DFT results

We ran LDA on r2SCAN+rVV10 geometries on a polar Pca2_1 Hf₀.₅Zr₀.₅O₂(001) slab between the Ti faces of two TiN(111) electrodes shorted together (thickness 8 cation planes, ordered alloy, NaCl-type TiN strained to the film, abrupt single-domain model, cubic fluorite as the polarization reference, top interface with 1/6 additional O per outermost cation, polarization down (away from the top)) (remark: not checked against measurements; the film became distorted at an interface; the reference film became distorted at an interface; includes any change in the interface's reconstruction) and found that its uncorrected change in energy on oxygen uptake by the stoichiometric interface, with O₂ at 0 K as reference is -5.67 eV per O added.